{"compound": "rhombohedral HfTa₂NbC₄ (hafnium tantalum niobium carbide)", "space_group": "R3m, rhombohedral", "method": "LDA", "DOS within ~0.2 eV of EF [states/eV per atom]": 0.287}
{"compound": "rhombohedral ScInBi₂O₆ (scandium indium bismuth oxide)", "space_group": "R3, rhombohedral", "method": "LDA", "conduction-band effective mass [mₑ]": 0.76}
{"compound": "In3GaAs2Sb2", "space_group": "R3m", "system": "+1% uniaxial strain along [11-20]", "method": "GGA-PBE", "total energy per atom referenced to zero strain [meV per atom]": 0.513, "uniaxial stress (tension positive) [GPa]": 0.575}
{"compound": "rhombohedral Hf₂CN", "space_group": "R-3m, rhombohedral", "method": "r²SCAN", "atomic volume [A^3/atom]": 12.0}
{"compound": "monoclinic Sn₂Ge₃SiN₈", "space_group": "C2/m, monoclinic", "system": "+0.8% strain applied along the [100] axis", "method": "GGA-PBEsol", "unit cell dimension a [Å]": 10.38, "b [Å]": 5.986, "cell length c [Å]": 5.958, "theoretical density [g cm⁻³]": 6.539, "mean distance to the closest neighbouring atom [Å]": 1.950, "minimum distance from Si to its nearest neighbors [Å]": 1.943}
{"compound": "CsInMn2F10", "space_group": "Pmma", "method": "r²SCAN", "largest atomic spin magnetic moment [Bohr magnetons]": 3.880}
{"compound": "orthorhombic Cs₂V₂Bi₂O₇ (cesium vanadium bismuth oxide)", "space_group": "Imm2, orthorhombic", "method": "r²SCAN", "net magnetic moment μ [μ_B/atom]": 0.31}
{"compound": "orthorhombic intermetallic W₂Co₂CuAl₃", "space_group": "Pmmm, orthorhombic", "method": "r2SCAN+rVV10", "computed energy band gap [eV]": 0.00}
{"compound": "rhombohedral Hf₂CSi", "space_group": "R-3m, rhombohedral", "method": "GGA-PBE", "ΔEf [eV per atom]": -0.75}
{"compound": "trigonal PdPtAsI", "space_group": "P3m1, trigonal", "method": "r²SCAN", "unit cell dimension a [Å]": 3.833, "theoretical density [g cm⁻³]": 9.810, "mean distance to the closest neighbouring atom [Å]": 2.676}
{"compound": "CrPCl", "system": "sheet, uniaxial ΔL/L0 = +3% along the in-plane direction orthogonal to a shortest lattice vector", "method": "HSEsol", "remark": "doubtful", "ionization energy [eV]": 6.95}
{"compound": "cubic Co₃NiSi₈ (cobalt nickel silicide)", "space_group": "Pm-3m, cubic", "system": "+2.4% axial strain along [001] at fixed cross-section", "method": "GGA-PBE", "DOS within ~0.4 eV of EF [states/eV per atom]": 0.317, "total energy per atom referenced to zero strain [meV per atom]": 4.653, "uniaxial stress (tension positive) [GPa]": 4.957}